Calculations on a Sn cluster of 3 atoms on the Si(111) surface, each top Si site bearing a single CH₃ (most stable configuration found, no reaction with the surface) with rev-vdW-DF2 (remark: the same calculation in r2SCAN+rVV10 missed its lab check; may include a change of the surface itself) yield a per-atom dissociation energy of the supported cluster into isolated adatoms of 1.62 eV and a detachment energy of one atom to an isolated adatom of 2.68 eV.